{"compound": "ScAg7", "space_group": "Fm-3m", "method": "r2SCAN", "remark": "metallic, and in good metals electrons carry most of the heat", "bulk over shear modulus": 2.79, "longitudinal sound speed [km/s]": 3.94, "transverse sound speed [km/s]": 1.94, "mean sound speed [km/s]": 2.18, "Debye temperature [K]": 248, "minimum lattice thermal conductivity [W/(m K)]": 0.64}
{"compound": "C11H12Cl2", "space_group": "P-1", "method": "r²SCAN+rVV10", "bulk over shear modulus": 1.80, "longitudinal sound speed [km/s]": 3.59, "transverse sound speed [km/s]": 2.03, "mean sound speed [km/s]": 2.26, "Debye temperature [K]": 314, "minimum lattice thermal conductivity [W/(m K)]": 0.93}